Computed values

When trigonal ZrTiSi2O8 (space group P3, no. 143) is calculated with hybrid DFT (HSE06) (remark: doubtful: it includes the strain energy of another functional's geometry), the mixing energy relative to ZrSiO4 and TiSiO4 in the P321 structure is -5.225 meV/atom.